{"compound": "NbMoSe4", "space_group": "P-3m1", "system": "+0.75% uniaxial strain along [11-20]", "method": "r²SCAN+D3(BJ)", "density of states within about 0.4 eV of the Fermi level [states/eV per atom]": 0.381, "energy relative to the unstrained cell [meV/atom]": 0.547, "uniaxial stress, positive in tension [GPa]": 1.129}